τ7-Al3Fe2Si3 was studied in r²SCAN, where its average phonon frequency of the Fe atoms equals 262 1/cm, its average phonon frequency of the Al atoms equals 284 1/cm and its average phonon frequency of the Si atoms equals 304 1/cm.
Within r2SCAN+U, monoclinic manganese pyrophosphate (P21/c) is found to have a mean Mn on-site force constant of 136 N/m, a mean P on-site force constant of 1003 N/m and a mean O on-site force constant of 354 N/m.